Computed values

LDA gives ordered Mg0.25Cd0.5Zn0.25Te0.75S0.25 in Cm (remark: doubtful: it includes the strain energy of another functional's geometry) an energy relative to the composition-weighted average of MgCd2ZnTe4 and MgCd2ZnS4 in their P-42m forms of 28.91 meV per atom.